Computed values

crystal & symmetry & theory & remark & result & experiment \\
\hline
CsCl-type LaSb & - & HSE & - & calculated VBM–CBM gap 0.00 eV & LaSb (NaCl type, Fm-3m): band gap 0 eV (a metal, no gap) \\
tetragonal intermetallic Ir4ZnGa3 & #123 & r²SCAN & - & E_f -0.46 eV per atom & - \\
orthorhombic intermetallic Hf3In5 & #47 & LDA & doubtful: it includes the strain energy of another functional's geometry & E_f -0.20 eV per atom & - \\
rhombohedral iron gallium germanide (Fe4Ga3Ge) & #146 & optPBE-vdW & doubtful: it includes the strain energy of another functional's geometry & E_f -0.05 eV per atom & - \\